{"compound": "SrBiO3", "space_group": "No. 14", "system": "point defect K_i", "method": "DFT-r2SCAN", "effective volume of one added potassium atom [Å3]": 28.7, "change in total cell magnetisation on addition of one potassium atom [Bohr magnetons]": 0.00}
{"compound": "RbFe2P2", "space_group": "No. 139", "system": "point defect K_i", "method": "DFT-r2SCAN", "effective volume of one added potassium atom [Å3]": 31.7, "change in total cell magnetisation on addition of one potassium atom [Bohr magnetons]": 0.13}